Computed values

We ran PBE+D3(BJ) on HgCdCl2Br2 in P21/m (uniaxial [010] strain of +1.6%) and found that its energy relative to the unstrained structure is 0.385 meV atom⁻¹ and its stress along the uniaxial loading direction (positive for tension) is 0.281 GPa.

We ran GFN1-xTB (tight binding) on Ga3InO6 in R3 ((0001)-plane biaxial strain: -2.4%, cell clamped out of plane) and found that its energy relative to the unstrained structure is 13.91 meV atom⁻¹ and its mean in-plane stress σ∥ (positive = tensile) is -8.799 GPa.

When wurtzite ZnSe in P63mc (-1% (0001) biaxial strain) is calculated with GGA-PBEsol, the energy relative to the unstrained structure is 2.213 meV atom⁻¹ and the mean in-plane stress σ∥ (positive = tensile) is -1.363 GPa.

When galena (PbS) in Fm-3m (uniaxial [001] strain of +1.5%, laterally clamped) is calculated with DFT-LDA, the energy relative to the unstrained structure is 2.726 meV atom⁻¹ and the stress along the uniaxial loading direction (positive for tension) is 2.292 GPa.

We ran PET-OMat-S (machine-learned potential) on AuSrAs in P63/mmc (-1.5% (10-10) biaxial strain) and found that its energy relative to the unstrained structure is 3.481 meV atom⁻¹ and its mean in-plane stress σ∥ (positive = tensile) is -1.504 GPa.

When MoSSe in P-6m2 (+2.25% shear strain between [1-100] and [0001]) is calculated with GFN1-xTB (tight binding) (remark: doubtful: it relaxed to a cell whose proportions differ from the given one's by over 8%), the energy relative to the unstrained structure is 0.187 meV atom⁻¹ and the shearing stress is 0.135 GPa.

We ran PET-OMat-S (machine-learned potential) on orthorhombic ScGdO3 (uniaxial [100] strain of +3%) and found that its energy relative to the unstrained structure is 7.745 meV atom⁻¹ and its stress along the uniaxial loading direction (positive for tension) is 6.560 GPa.

When TbAs in Fm-3m (-1.5% biaxial strain in the (001) plane) is calculated with SevenNet-0 (machine-learned potential), the energy relative to the unstrained structure is 6.010 meV atom⁻¹ and the mean in-plane stress σ∥ (positive = tensile) is -2.673 GPa.